Computed values

compound	symmetry	theory	result
CaMg3O4	#47	r2SCAN	avg. Bader charge (Ca) 1.49 e; avg. Bader charge (Mg) 1.74 e; avg. Bader charge (O) -1.68 e
Cs3Ba2PaS6	#12	r2SCAN+rVV10	avg. Bader charge (Cs) 0.79 e; avg. Bader charge (Ba) 1.47 e; avg. Bader charge (Pa) 2.37 e; avg. Bader charge (S) -1.28 e
aluminium oxyfluoride	#59	r2SCAN+rVV10	avg. Bader charge (Al) 2.61 e; avg. Bader charge (O) -1.71 e; avg. Bader charge (F) -0.90 e
CuAu6In	#38	r2SCAN	avg. Bader charge (Cu) 0.36 e; avg. Bader charge (Au) -0.21 e; avg. Bader charge (In) 0.90 e
YTi3	#194	r2SCAN	avg. Bader charge (Y) 1.12 e; avg. Bader charge (Ti) -0.37 e
LaCoRuB2	I-4m2	r2SCAN	avg. Bader charge (La) 1.58 e; avg. Bader charge (Co) -0.09 e; avg. Bader charge (Ru) -0.50 e; avg. Bader charge (B) -0.50 e
KCaTiCl6	C2/c	r2SCAN+U+rVV10	avg. Bader charge (K) 0.87 e; avg. Bader charge (Ca) 1.60 e; avg. Bader charge (Ti) 1.94 e; avg. Bader charge (Cl) -0.74 e
MgPdAg	#194	r2SCAN	avg. Bader charge (Mg) 1.58 e; avg. Bader charge (Pd) -1.16 e; avg. Bader charge (Ag) -0.42 e
LiSmP4O12	#15	r2SCAN	avg. Bader charge (Li) 0.91 e; avg. Bader charge (Sm) 2.40 e; avg. Bader charge (P) 3.89 e; avg. Bader charge (O) -1.57 e
Pd3AuP8	R-3	r2SCAN	avg. Bader charge (Pd) 0.03 e; avg. Bader charge (Au) -0.11 e; avg. Bader charge (P) 0.00 e
Mg4TiN4	#2	r2SCAN	avg. Bader charge (Mg) 1.69 e; avg. Bader charge (Ti) 1.95 e; avg. Bader charge (N) -2.18 e
C14H10ClNO2	#2	r2SCAN+rVV10	avg. Bader charge (C) 0.23 e; avg. Bader charge (H) 0.08 e; avg. Bader charge (O) -1.20 e; avg. Bader charge (N) -1.29 e; avg. Bader charge (Cl) -0.24 e
CoRuO4	#14	r2SCAN+U	avg. Bader charge (Co) 1.76 e; avg. Bader charge (Ru) 2.18 e; avg. Bader charge (O) -0.98 e
Fr2LiCmI6	#225	r2SCAN+rVV10	avg. Bader charge (Fr) 0.85 e; avg. Bader charge (Li) 0.91 e; mean net atomic charge of curium from Bader analysis 1.78 e; avg. Bader charge (I) -0.73 e
CrGa2	#123	r2SCAN	avg. Bader charge (Cr) 0.45 e; avg. Bader charge (Ga) -0.22 e
Cs2ReBr5F	I4mm	r2SCAN+rVV10	avg. Bader charge (Cs) 0.86 e; avg. Bader charge (Re) 1.68 e; avg. Bader charge (Br) -0.54 e; avg. Bader charge (F) -0.69 e